Simulation summary

At the LDA level, A15 Mo3Pt in Pm-3n shows a density of states within about 0.2 eV of the Fermi energy of 1.014 states/eV per atom. At the PBEsol level, hexagonal niobium molybdenum nitride (NbMoN2) in P-6m2 shows a density of states within about 0.2 eV of the Fermi energy of 0.451 states/eV per atom and a mean carrier speed at the Fermi energy of 4.859 10⁵ m/s. According to PBEsol, cubic perovskite BaRuO3 in Pm-3m has a density of states within about 0.2 eV of the Fermi energy of 0.708 states/eV per atom, a spin polarisation in the vicinity of the Fermi level of 3.64 % and a maximum site-projected spin moment of 0.756 μ_B. According to PBE, rhombohedral hafnium zirconium titanium nitride (HfZrTi2N4) in R3m ((0001)-plane biaxial strain: +2%) has a density of states within about 0.2 eV of the Fermi energy of 0.366 states/eV per atom, a strain energy per atom of 12.03 meV/atom and an avg. in-plane stress (+ = tension) of 8.888 GPa.